Calculated properties

With PBEsol on HSE06 geometries, we obtain for a substitutional Mo dopant in c-Si (charge -1, spin 1/2, about D2d symmetry, nucleus: Si with 4 Si at 2.35 to 2.36 Å, 7.71 Å from the atom with the most spin, mean of 4 alike) (remark: the isotropic part lacks core polarization) an isotropic ²⁹Si hyperfine coupling a of -2.96 MHz and an axial ²⁹Si hyperfine coupling b (A∥ = a + 2b) of -0.19 MHz.